DFT results

Au3GaSn intermetallic in P21/m was studied in PBEsol, where its N(E) within ~0.2 eV of EF equals 0.349 states/eV per atom.
Within PBEsol, a (110) slab of zirconium titanium vanadium nitride Zr2Ti2VN5 in I4mm (6.5 Å thick layer) is found to have a N(E) within ~0.2 eV of EF of 0.450 states/eV per atom.
A (100) slab of zirconium manganese boride ZrMn2B2 in I4/mmm (11.8 Å thick layer) was studied in LDA, where its N(E) within ~0.2 eV of EF equals 0.842 states/eV per atom, its spin polarization around the Fermi energy equals 11.08 % and its largest local spin magnetic moment μ_spin equals 3.232 μ_B.
Within PBEsol, a (100) slab of titanium copper hydride Ti2CuH2 in I4/mmm (4.7 Å thick layer) is found to have a N(E) within ~0.2 eV of EF of 0.834 states/eV per atom.
Within LDA, a (100) slab of Pd8SbP2 in C2/m (7.1 Å thick layer) is found to have a N(E) within ~0.2 eV of EF of 0.513 states/eV per atom.
Within r2SCAN+rVV10, a (001) slab of tungsten molybdenum oxide WMo2O6 in P42/mnm (16.2 Å thick layer) is found to have a N(E) within ~0.2 eV of EF of 0.175 states/eV per atom.
A (100) thin film of strontium copper arsenide SrCu2As2 (thickness ≈ 11 Å, indices referred to the ordered cell, Ni substituted for the outermost Cu) was studied in HISS, where its N(E) within ~0.2 eV of EF equals 0.350 states/eV per atom.
A (101) slab of YV2Al4 intermetallic in I4/mmm (8.2 Å thick layer) was studied in r2SCAN, where its N(E) within ~0.2 eV of EF equals 0.802 states/eV per atom.
Within LDA, a (100) slab of palladium telluride Pd3Te2 in Cmcm (7.8 Å thick layer) (remark: doubtful) is found to have a N(E) within ~0.2 eV of EF of 0.523 states/eV per atom.
Ca2Pd2Cu intermetallic in Fdd2 was studied in vdW-DF-cx, where its N(E) within ~0.2 eV of EF equals 0.373 states/eV per atom.
The (100) surface of USbS in P4/nmm (10.0 Å film) was studied in LDA, where its N(E) within ~0.2 eV of EF equals 2.038 states/eV per atom, its spin polarization around the Fermi energy equals 85.20 % and its largest local spin magnetic moment μ_spin equals 1.944 μ_B.
Within PBEsol, a (010) thin film of Pt5Ni intermetallic (around 12 angstroms thick, outermost platinum swapped out for copper) (remark: doubtful) is found to have a N(E) within ~0.2 eV of EF of 1.264 states/eV per atom.
Within r2SCAN, the vanadium selenide V2Se3 in P21/m is found to have a N(E) within ~0.2 eV of EF of 0.635 states/eV per atom, a polycrystalline shear modulus in the Voigt-Reuss-Hill approximation of 35.72 GPa, a modulus of elasticity (Hill average) of 86.00 GPa, a Voigt-Reuss-Hill Poisson ratio ν_VRH of 0.204, an isotropic aggregate VP of 3.960 km/s and a transverse sound velocity vt of the polycrystalline aggregate of 2.416 km/s.
The (101) surface of Ti4Fe5Ga in P4/mmm (5.7 Å film) was studied in r2SCAN+rVV10 (remark: doubtful), where its N(E) within ~0.2 eV of EF equals 0.570 states/eV per atom, its spin polarization around the Fermi energy equals -14.68 % and its largest local spin magnetic moment μ_spin equals 3.004 μ_B.
A (001) slab of CrRu3 intermetallic in Pmmn (9.2 Å thick layer) was studied in r2SCAN+rVV10, where its N(E) within ~0.2 eV of EF equals 0.931 states/eV per atom.
Within BEEF-vdW, IrNiCuAl intermetallic in F-43m is found to have a N(E) within ~0.2 eV of EF of 0.456 states/eV per atom and a mean Fermi speed of 4.445 10⁵ m/s.